formula & case & method & remark & adsorption energy (negative if bound) [eV] \\
\hline
benzene adsorbed on amorphous SiO2 with 4.1 Si-CH3 per nm² & coverage 0.69 per nm², intact & RPBE-D3//r²SCAN+rVV10 & not checked against measurements; one small patch, and a learned potential made the glass & -0.60 \\